| Crystal | Space group | Case | Functional | Result |
|---|---|---|---|---|
| ZrTi2O6 | Cm | at 2.5 GPa | PBEsol | theoretical bandgap 2.98 eV |
| Al$_5$Ga | #65 | - | PBEsol | electron-phonon coupling parameter 0.512; electronic mean free path ℓ at 300 K 15.68 nm |